Simulation summary

Mo3TeSe5, atomically thin sheet by PET-OMat-S (machine-learned potential) (remark: doubtful: the cell and its end members may not have kept one structure) → mixing energy relative to isostructural MoTe2 and MoSe2 sheets 5.052 meV atom⁻¹
ordered In0.5Ga0.5S0.5Se0.5 in R3m, No. 160, atomically thin sheet, number of layers: 2 by r2SCAN+D3(BJ) (remark: doubtful) → EA 4.29 eV
W2MoGeSi5 in Cm, neutral Si vacancy (next to 1 Ge, 1 Mo, 4 Si and 4 W), 27-atom cell by GGA-PBEsol → DOS near E_F (about ±0.4 eV) 0.363 states/eV per atom
Sn2Ge3 in Cm, Sb substituting for Ge (site 5 of 6), 16.7% Sb by PBE+D3(BJ) (remark: doubtful) → DOS near E_F (about ±0.4 eV) 0.287 states/eV per atom
ordered Si0.5Ge2.5N4 in Pm, No. 6, point defect Al_Ge (site 3 of 5), substituted fraction x = 1/10 by GGA-PBE (remark: doubtful: the moment doesn't fit the electron count, so bands are partly filled on this k-mesh) → net spin magnetic moment per cell 0.603 μ_B, highest spin moment of any atom 0.221 μ_B
PbSe in Cmcm, No. 63, atomically thin sheet, number of layers: 3 by HSE06@PBE → EA 3.34 eV; vs experiment: PbSe (Fm-3m): electron affinity = 4.2 eV
Al3GaIn2Sb5As in Cm, No. 8 by PET-OMat-S (machine-learned potential) → atomic volume 31.0 Å^3/atom
BiSbSTe2 in R3m, No. 160 by r2SCAN+D3(BJ) (remark: doubtful: the gap is so narrow that the bands may be inverted) → direction-averaged hole mass m_h (harmonic mean) 0.082 mₑ